Computed values

## a-SiO2 with an OH site density of 4.1 sites/nm², reaction O-H* + HfCp(NMe2)3 → O-Hf(C5H5)(NMe2)2* + HNMe2 (HfCp(NMe2)3 = (cyclopentadienyl)tris(dimethylamido)hafnium) at a full inhibitor layer of pivalic acid (bound by tBuCOOH + OH* → C5H9O2* + H2O; 2.8 per nm²), less one molecule per cell,, 1.45 nm² cell, gas at 10 Pa
transition-state theory on HSE06-D3(BJ)//r²SCAN+rVV10 results
remark: not checked against measurements; an unconfirmed saddle; one patch of a glass that a learned potential made; the separated products may be too high; the slab has a lower form; with estimated vibrations
log10 of the net rate per site in s⁻¹, ignoring competing reactions (150 °C): -4.0
log10 of the net rate per site in s⁻¹, ignoring competing reactions (250 °C): -4.2
log10 of the net rate per site in s⁻¹, ignoring competing reactions (350 °C): -4.2

## a-Ta2O5 with an OH site density of 4.7 sites/nm², reaction HfCp(NMe2)3 → Hf(C5H5)(NMe2)2* + NMe2* (HfCp(NMe2)3 = (cyclopentadienyl)tris(dimethylamido)hafnium), 1.27 nm² cell, gas at 10 Pa
transition-state theory on r²SCAN+rVV10 results
remark: this method missed its lab check on sticking probabilities; one patch of a glass that a learned potential made; the product can fall back, so it assumes a further step that takes 1 s; the slab has a lower form; with estimated vibrations
log10 of the net rate per site in s⁻¹, ignoring competing reactions (150 °C): -0.4
log10 of the net rate per site in s⁻¹, ignoring competing reactions (250 °C): -0.5
log10 of the net rate per site in s⁻¹, ignoring competing reactions (350 °C): -3.0
log10 of the net rate per site in s⁻¹, ignoring competing reactions (450 °C): -5.1

## a-TiO2 with an OH site density of 4.1 sites/nm², reaction O-H* + Hf(NMe2)4 → O-Hf(NMe2)3* + HNMe2 (Hf(NMe2)4 = tetrakis(dimethylamido)hafnium) at a full inhibitor layer of pyridine (bound by pyridine + H* → C5H6N*; 1.4 per nm²), less one molecule per cell,, 1.46 nm² cell, gas at 10 Pa
transition-state theory on rev-vdW-DF2//r²SCAN+rVV10 results
remark: not checked against measurements; from a constrained structure, not a true saddle; one patch of a glass that a learned potential made; with estimated vibrations
log10 of the net rate per site in s⁻¹, ignoring competing reactions (150 °C): 4.1
log10 of the net rate per site in s⁻¹, ignoring competing reactions (250 °C): 4.1
log10 of the net rate per site in s⁻¹, ignoring competing reactions (350 °C): 4.0

## a-Al2O3 with an OH site density of 7.2 sites/nm², reaction [C2H3O2]* + HfCl4 → Cl* + [C2H3O2]HfCl3* at a full inhibitor layer of acetic acid (bound by AcOH + OH* → C2H3O2* + H2O; 5.4 per nm²), 1.11 nm² cell, gas at 10 Pa
transition-state theory on ωB97M-V//r²SCAN+rVV10 results
remark: not checked against measurements; one patch of a glass that a learned potential made; the product can fall back, so it assumes a further step that takes 1 s; the reference layer relaxed to a lower form; the slab has a lower form; with estimated vibrations
log10 of the net rate per site in s⁻¹, ignoring competing reactions (150 °C): -24.6
log10 of the net rate per site in s⁻¹, ignoring competing reactions (250 °C): -19.9
log10 of the net rate per site in s⁻¹, ignoring competing reactions (350 °C): -16.8

## Ru (0001), bare, reaction Ru(chd)(CO)3 → C9H7O3Ru* + H* (by C-H scission; Ru(chd)(CO)3 = tricarbonyl(1,3-cyclohexadiene)ruthenium) at a full inhibitor layer of butanal (bound by butanal → C4H7O* + ½ H2; 3.8 per nm²), less one molecule per cell,, 1.57 nm² cell, gas at 10 Pa
transition-state theory on rev-vdW-DF2//r²SCAN+rVV10 results
remark: not checked against measurements; an unconfirmed saddle; assumes that the H is carried off; the inhibitors move aside, over an unknown barrier; with estimated vibrations
log10 of the net rate per site in s⁻¹, ignoring competing reactions (150 °C): -4.3
log10 of the net rate per site in s⁻¹, ignoring competing reactions (250 °C): -4.2
log10 of the net rate per site in s⁻¹, ignoring competing reactions (350 °C): -4.1

## a-HfO2 with an OH site density of 6.7 sites/nm², reaction OH* + CF3C2H4SH → C3H4F3S* + H2O, 1.19 nm² cell, gas at 10 Pa
transition-state theory on rev-vdW-DF2//r²SCAN+rVV10 results
remark: this method missed its lab check on sticking probabilities; one patch of a glass that a learned potential made; the product can fall back, so it assumes a further step that takes 1 s; with estimated vibrations
log10 of the net rate per site in s⁻¹, ignoring competing reactions (150 °C): -6.3
log10 of the net rate per site in s⁻¹, ignoring competing reactions (250 °C): -5.1
log10 of the net rate per site in s⁻¹, ignoring competing reactions (350 °C): -3.9
log10 of the net rate per site in s⁻¹, ignoring competing reactions (450 °C): -3.0

## Co (0001), bare, reaction HfCl4 → HfCl3* + Cl* at a full inhibitor layer of butanethiol (bound by BuSH → C4H9S* + ½ H2; 6.1 per nm²), less one molecule per cell,, 1.47 nm² cell, gas at 10 Pa
transition-state theory on rev-vdW-DF2//r²SCAN+rVV10 results
remark: not checked against measurements; from a constrained structure, not a true saddle; the product can fall back, so it assumes a further step that takes 1 s; the top may be a constrained point on the way into the layer; with estimated vibrations
log10 of the net rate per site in s⁻¹, ignoring competing reactions (150 °C): -11.1
log10 of the net rate per site in s⁻¹, ignoring competing reactions (250 °C): -11.1
log10 of the net rate per site in s⁻¹, ignoring competing reactions (350 °C): -11.3

## Mo (110), bare, reaction imidazole → N2C3H3* + H* (by N-H scission), 1.12 nm² cell, gas at 10 Pa
transition-state theory on optB88-vdW//r²SCAN+rVV10 results
remark: r2SCAN+rVV10 missed its lab check on sticking probabilities; with estimated vibrations
log10 of the net rate per site in s⁻¹, ignoring competing reactions (150 °C): 3.1
log10 of the net rate per site in s⁻¹, ignoring competing reactions (250 °C): 4.4
log10 of the net rate per site in s⁻¹, ignoring competing reactions (350 °C): 4.4
log10 of the net rate per site in s⁻¹, ignoring competing reactions (450 °C): 4.4

## Cu (111), bare, reaction HfCp(NMe2)3 → Hf(C5H5)(NMe2)2* + NMe2* (HfCp(NMe2)3 = (cyclopentadienyl)tris(dimethylamido)hafnium) at a full inhibitor layer of pyrrole (bound by pyrrole → C4H4N* + ½ H2; 4.0 per nm²), 1.48 nm² cell, gas at 10 Pa
transition-state theory on r²SCAN+rVV10 results
remark: not checked against measurements; a product has no bond to the surface, and might desorb; an unconfirmed saddle; the inhibitors move aside, over an unknown barrier; the product can fall back, so it assumes a further step that takes 1 s; with estimated vibrations
log10 of the net rate per site in s⁻¹, ignoring competing reactions (150 °C): -13.4
log10 of the net rate per site in s⁻¹, ignoring competing reactions (250 °C): -11.9
log10 of the net rate per site in s⁻¹, ignoring competing reactions (350 °C): -11.7

## Si(100)(2×1) saturated with one OH/H pair per dimer (all OH on one side of the row), reaction OH* + BuSH → SBu* + H2O (BuSH = butanethiol), 1.18 nm² cell, gas at 10 Pa
transition-state theory on optB88-vdW//r²SCAN+rVV10 results
remark: r2SCAN+rVV10 missed its lab check on sticking probabilities
log10 of the net rate per site in s⁻¹, ignoring competing reactions (150 °C): -6.5
log10 of the net rate per site in s⁻¹, ignoring competing reactions (250 °C): -5.6
log10 of the net rate per site in s⁻¹, ignoring competing reactions (350 °C): -5.0
log10 of the net rate per site in s⁻¹, ignoring competing reactions (450 °C): -4.5

## Si0.5Ge0.5(100)(2×1) at 1 ML H coverage (one H on each dimer atom), reaction Si2H6 → SiH2(SiH3)* + H* (opening one of the surface's Si-Ge bonds), 1.22 nm² cell, gas at 10 Pa
transition-state theory on rev-vdW-DF2//r²SCAN+rVV10 results
remark: this method missed its lab check on sticking probabilities; one random arrangement of the alloy; with estimated vibrations
log10 of the net rate per site in s⁻¹, ignoring competing reactions (150 °C): -17.3
log10 of the net rate per site in s⁻¹, ignoring competing reactions (250 °C): -13.7
log10 of the net rate per site in s⁻¹, ignoring competing reactions (350 °C): -11.3
log10 of the net rate per site in s⁻¹, ignoring competing reactions (450 °C): -9.7

## monoclinic ZrO2(-111), hydroxylated (4.5 bridging OH per nm²), reaction [C4H8O]H* + Ru(EtCp)2 → [C4H8O]Ru(EtCp)* + EtCpH (Ru(EtCp)2 = bis(ethylcyclopentadienyl)ruthenium) at a full inhibitor layer of butanal (bound by butanal + H* → C4H9O*; 3.0 per nm²), less one molecule per cell,, 1.33 nm² cell, gas at 10 Pa
transition-state theory on rev-vdW-DF2//r²SCAN+rVV10 results
remark: not checked against measurements; an unconfirmed saddle; the separated products may be too high; with estimated vibrations
log10 of the net rate per site in s⁻¹, ignoring competing reactions (150 °C): -22.0
log10 of the net rate per site in s⁻¹, ignoring competing reactions (250 °C): -18.2
log10 of the net rate per site in s⁻¹, ignoring competing reactions (350 °C): -15.5